DFT results

K2TiN2 in Ibam | r²SCAN | magnetization M 0.00 μB/atom
AlTaN2 in P63/mmc | HSE06 | calculated band gap 1.65 eV
LiBaAgSnS4 in I-4 | r²SCAN | bulk modulus 43 GPa
Sc3C2F in Cmcm | PBEsol | magnetization M 0.00 μB/atom
AgCuZnSiS4 in I-4 | r2SCAN+rVV10 | bulk modulus 82 GPa
Zn3MoN4 in Pmn21, neutral N vacancy | r²SCAN | change in net magnetic moment per vacancy 1 Bohr magnetons
(100)-oriented NbTeCl surface in C2/m | r2SCAN+D4 | surface energy 0.12 J m-2
CrPt4Ga2 in Pnma | r²SCAN | average volume per atom 14.8 A^3/atom
CaHf(BO3)2 in R-3 | r²SCAN | magnetization M 0.00 μB/atom
LiAlMo2N4 in Pnnm | HSE06 | calculated smallest direct gap 2.28 eV
CaFe15InSi15O48 in P1 | r2SCAN+U (remark: the magnetic order is undecided) | maximum magnetic moment on an individual atom 3.91 Bohr magnetons | saturation magnetic polarisation Js 0.07 T | magnetic energy difference ΔE = E_other − EFM (lowest-energy other order) -4 meV per magnetic atom
Er2CoSbI2 in P3m1, neutral iodine monovacancy (V_I) | r2SCAN+rVV10 (remark: 4f moments left out) | change in net magnetic moment per vacancy 1 Bohr magnetons
ZnBe4O5 in I-4 | r²SCAN | shear modulus 124 GPa | Young's modulus 310 GPa
β-Ge3N4 | HSE06 | E_f -0.09 eV/atom [experiment: Ge3N4 (phase not stated): formation enthalpy -15.7 kcal/mol (298 K)]
Ti2RuIr2GeSi in I212121, (011) surface | r²SCAN | surface energy 2.35 J m-2
TlBaSnTaO6 in F-43m | HSE06 | average volume per atom 13.6 A^3/atom
(10-10)-oriented InN surface in P63mc | r2SCAN+rVV10 | work function 4.45 eV
(105)-oriented Be4GeS6 surface in I-42d | r²SCAN (remark: may be polar) | surface energy 0.71 J m-2
GaIrO4 in Cmmm | r²SCAN | E_f -1.33 eV/atom
HgSiI2 in Pmma, (301) surface | r2SCAN+rVV10 (remark: perhaps lowered by a distortion) | surface energy 0.11 J m-2
Ta6Au3N2 in P-31m | r²SCAN | density ρ 16.69 g/cm³ | energy relative to competing phases 72 meV per atom | cohesive energy Ec 6.69 eV/atom | DOS at EF 0.51 per eV per atom
Rb6SbTe5O11F7 in P-1 | HSE06 | calculated smallest direct gap 4.81 eV | calculated Eg (with SOC) 4.75 eV
(111)-oriented TiCo2Ni surface in P4/mmm | r²SCAN | work function 4.72 eV
(001)-oriented MoB surface in I41/amd, slab: large | r²SCAN | DFT-r2SCAN adsorption energy of atomic fluorine -0.83 eV